Calculated properties

With HSE06, we obtain for Bi on Si's site next to Se on Si's site in diamond cubic Si (space group Fd-3m) (net spin 0 μB at charge +1 and 1 μB at charge 0) (remark: it has rearranged away from the named sites; such barriers missed their lab check, and real ones can be far lower) a Marcus-theory energy barrier to electron capture, initial charge +1 of 0.04 eV.
Calculations on CH3CHI on Pt(111) with rev-vdW-DF2 yield a minimum adsorbate–surface C–Pt distance of 2.00 angstrom, a minimum adsorbate–surface I–Pt distance of 2.71 angstrom, a length of the longest C-H bond within the adsorbed species of 1.11 angstrom, an adsorbate C–C bond length of 1.50 angstrom and a d_C–I of the adsorbed species of 2.36 angstrom.
Calculations on polar o-phase ZrO2 (Pca21, No. 29) with anion-site fractions of 3.12% N and 3.12% H (stress-free, Zr32O60N2H2 cell, lowest unconstrained path found for polarization reversal in 32 formula units) with r2SCAN (remark: not checked against measurements; its saddle is one of uniform reversal) yield a barrier height for polarization switching of 34.5 meV per formula unit.
With r2SCAN, we obtain for an O atom (of a hydroxyl; neighbours Ga at 1.89 Å (which has 4 O), Zn at 2.07 Å (4 O); H at 0.968 Å; 0.97 Å from the defect) at interstitial H (charge -1; as a hydroxyl; nearest metals Ga at 2.4 Å, Zn at 2.6 Å, Zn at 2.7 Å, Zn at 3.1 Å and Ga at 3.2 Å) in amorphous Ga-Zn oxide (Ga:Zn = 2:1) (remark: such values missed their lab check; a learned potential made the glass; metals trap two of the electrons) a ¹⁷O quadrupole coupling C_Q (eQV_zz/h) of -6.94 MHz and an EFG asymmetry parameter η of 0.74.
Calculations on a C atom (in C4H13N2Si; bonded to 3 H and C; one of 3 alike) of the adsorbed product of the step N-SiH2(NHtBu)* + NH2 → N-SiH(NH2)(NHtBu)* + H (earlier: SiH2(NHtBu)2 binds at N-H and loses NHtBu as tBuNH2) on β-Si3N4(0001) surface with 6.0 NH2 and 6.0 NH groups per nm² (coverage 0.67 per nm²) with HSE06 ΔSCF on r2SCAN+rVV10 geometries (remark: its lab check passed, but had no case like this; the product may have lower forms) yield a C 1s BE (vs. E_vac of the adsorbate-free surface, one-point calibration to experiment) of 289.12 eV.
With PBE0-D3(BJ)//ωB97X-D3(BJ), we obtain for the protolysis CrO2Cl2 + CH3CH(CH3)OH → CrO2(CH3CH(CH3)O)Cl + HCl (gas phase) (remark: the same calculation in ωB97M-V missed its lab check on transition metals' reaction enthalpies) an enthalpy of reaction at 298 K of -11.6 kJ/mol.
Calculations on a Ga atom (bonded to 4 O; to 5 O without the defect; 3.43 Å from the defect) at an O vacancy (charge +2; the missing O was bonded to 1 In and 2 Ga; nearest metals Ga at 2.4 Å, Ga at 2.6 Å, In at 2.6 Å, In at 3.0 Å and Ga at 3.1 Å) in amorphous In-Ga oxide (In:Ga = 1:5) with r2SCAN (remark: not checked against measurements; a learned potential made the glass; includes a lasting rearrangement of the glass; without the cell's charged background, about 0.2 eV higher per unit of positive charge; with the core hole its sign may differ) yield an initial-state gallium 1s core-electron binding energy minus its mean value in the film without defects of 0.39 eV and an initial-state contribution to the Ga 1s binding energy shift, referenced to the same atom with no defect present of 0.41 eV.
With r2SCAN+rVV10, we obtain for (0001)-oriented wurtzite Zn0.67Mg0.33O between short-circuited nitrogen-terminated VN(111) electrodes (8 cation planes thick, ordered alloy with zigzag chains of the rarer cation, rock-salt VN strained to fit the film, abrupt single-domain model, planes counted from the interface that the polarization points away from) (remark: not checked against measurements; an electrode reconstructed) an average Bader charge of the cations in cation plane 7 of 1.41 e and an average Bader charge of the cations in cation plane 8 of 1.42 e.
Calculations on dissolved Cr in VN (space group P-6m2) (rich limits set by the pure elements or spontaneous vacancies, ignoring other compounds) with RPBE on r2SCAN geometries (remark: not checked against measurements) yield an equilibrium Ea for interstitial diffusion from the ground-state site, V-rich of 8.44 eV and an equilibrium Ea for interstitial diffusion from the ground-state site, N-rich of 10.38 eV.
Calculations on O vacancy near the amorphous ZrO2/amorphous Al2O3 interface (1.8 Å into the amorphous ZrO2 from interface 1, total charge 0, reaction: the O vacancy + H2 → 2 H on its cations) with HSE06 (remark: one path at one site in one model; not checked against measurements) yield a final-state energy on the reaction path, measured from the unreacted neutral site and isolated H2 of -1.02 eV.
Calculations on *MoCl4 → *MoCl3 + *Cl on Mo(110) predosed with aluminum to 14.3 atoms nm⁻² (1.12 nm² cell) with harmonic transition-state theory on RPBE//rev-vdW-DF2 (remark: it may split as it lands; may be too fast, as any rise to the separated fragments isn't counted; further bonds break past the saddle) yield a log₁₀ of the forward rate constant kf (s⁻¹) at 200 °C of 8.6, a log₁₀ of the forward rate constant kf (s⁻¹) at 300 °C of 9.4 and a log₁₀ of the forward rate constant kf (s⁻¹) at 400 °C of 9.9.
With CCSD(T)//ωB97X-D3(BJ), we obtain for the gas-phase dissociation Bi(NMe2)3 → Bi(NMe2)2 + NMe2 (remark: not checked against measurements) a BDE(0 K) of 2.00 eV.